First-principles data

isotropic Eliashberg theory in r²SCAN gives monoclinic HfZr2C2 [C2/m] a Tc obtained from the isotropic Eliashberg equations with the r²SCAN functional of 0.0 K.